Simulation summary

Ag (001)/Na<sub>2</sub>O (110) (antifluorite type) stack / r2SCAN+rVV10 (remark: this method failed a lab check: a work of adhesion's change between two substrates) / ideal work of separation 0.950 J m⁻² / min(W<sub>sep</sub>, 2γ_metal) 0.953 J m⁻² / angle of contact 105 deg
tetragonal BaTiO<sub>3</sub> (110) on a cubic GaAs (110) substrate / r2SCAN+rVV10 / ideal work of separation 1.16 J m⁻² / minimum interfacial distance 1.95 Å / interface dipole (ID) -1.54 eV
Fm-3m TiC(100) on Fm-3m Au(110), fit 4 / r2SCAN+rVV10 / ideal work of separation 1.82 J m⁻² / minimum interfacial distance 2.05 Å / ΔΦ (TiC relative to Au) -0.480 eV
rhombohedral Bi<sub>2</sub>Te<sub>3</sub> (0001) on a cubic SiGe (110) substrate / r2SCAN+rVV10 / ideal work of separation 0.716 J m⁻² / minimum interfacial distance 2.53 Å / interface dipole (ID) 0.303 eV
hexagonal Si<sub>3</sub>N<sub>4</sub> (10-10) on a tetragonal BaO<sub>2</sub> (001) substrate / r2SCAN+rVV10 / ideal work of separation 2.07 J m⁻² / minimum interfacial distance 1.67 Å / interface dipole (ID) 1.66 eV
zircon-type HfSiO<sub>4</sub> (110) on a tetragonal TeO<sub>2</sub> (101) substrate / r2SCAN+rVV10 / ideal work of separation 0.580 J m⁻² / minimum interfacial distance 2.05 Å / interface dipole (ID) 0.732 eV
X<sub>1</sub>-La<sub>2</sub>SiO<sub>5</sub> (010) on a cubic SrSe (100) substrate / r2SCAN+rVV10 / ideal work of separation 0.635 J m⁻² / minimum interfacial distance 2.41 Å / interface dipole (ID) -0.495 eV
Cr (110)/CaMoO<sub>4</sub> (001) (scheelite type) stack / r2SCAN+rVV10 (remark: this method failed a lab check: a work of adhesion's change between two substrates) / ideal work of separation 1.82 J m⁻² / min(W<sub>sep</sub>, 2γ_metal) 1.82 J m⁻² / angle of contact 115 deg
B2 TbMg (100) on a δ-NbN (100) substrate / r2SCAN+rVV10 / ideal work of separation 2.27 J m⁻² / minimum interfacial distance 2.29 Å / ΔΦ (TbMg relative to NbN) -0.319 eV
tetragonal Nb<sub>3</sub>Si<sub>2</sub> (110) on a tetragonal Bi<sub>2</sub>O<sub>2</sub>Te (103) substrate / r2SCAN+rVV10 (remark: this method failed a lab check: work of separation) / ideal work of separation 2.82 J m⁻²
orthorhombic SrGa<sub>2</sub>Te<sub>4</sub> (110) on a hexagonal WSe<sub>2</sub> (0001) substrate, coincidence cell 2 / r2SCAN+rVV10 / ideal work of separation 0.170 J m⁻² / minimum interfacial distance 3.47 Å / interface dipole (ID) -0.0651 eV
tetragonal MoSi<sub>2</sub> (001) on a rhombohedral CuAlO<sub>2</sub> (01-12) substrate / r2SCAN+rVV10 (remark: this method failed a lab check: work of separation) / ideal work of separation 1.27 J m⁻²